Simulation summary

According to DFT (PBEsol), Ag₂Si₄Bi₅As [P1, No. 1] has an alloy formation enthalpy from the Cc parent compounds AgSi₂As₃ and AgSi₂Bi₃ of 10.54 meV atom⁻¹.